Calculated properties

amorphous InGa3Zn2O8 with an amorphous Al2O3 overlayer, Ga atom (bonded to 5 O at 1.88 to 1.96 Å; 5.2 Å into the amorphous InGa3Zn2O8 from the interface) in a stack; HSE06 ΔSCF (remark: atoms' shifts narrowly missed their lab check; one small model of the interface); Ga 2p BE shift (reference: mean peak position inside the amorphous InGa3Zn2O8 film): -0.15 eV
bare Ru(0001) slab, reaction CH3O3S* → CH3* + O3S* at a full inhibitor layer of methanesulfonic acid (bound by MeSO3H → CH3SO3* + ½ H2; 5.7 per nm²), supercell area of 1.57 nm²; r2SCAN+rVV10 (remark: this method missed its lab check on layers' densities and losses); E_a: 1.57 eV
layer of atomic N on the Ir(111) surface, 10.3 N atoms per nm²; rev-vdW-DF2 (remark: this method missed its lab check on pure metals; metastable, as a structure with two adatoms bonded lies lower); mean adsorption energy per N atom (N taken from gaseous NH3 minus 3/2 H2, negative if exothermic): 1.19 eV
Mo(110), with half a layer of O in threefold hollows (2×1), Mo atom (in Cl4Mo; bonded to 4 Cl, and to 2 O of the surface) of reacted MoCl5 (split into Cl4Mo (on Mo and O) and Cl (on Mo)), coverage 0.89 per nm²; r2SCAN ΔSCF on r2SCAN+rVV10 geometries (remark: its lab check passed, but had no case like this; other products may be lower; about the mean of a spin-split line; less sure for a transition metal in a compound); Mo 3d5/2 BE (vs. E_F, one-point calibration to experiment): 228.74 eV; E_B(Mo 3d5/2) − E_B(substrate Mo 3d5/2): 0.84 eV; Mo 3d5/2 XPS shift due to initial-state effects, measured from the substrate's own peak: 0.82 eV; relaxation contribution to the Mo 3d5/2 chemical shift with respect to the substrate peak: 0.02 eV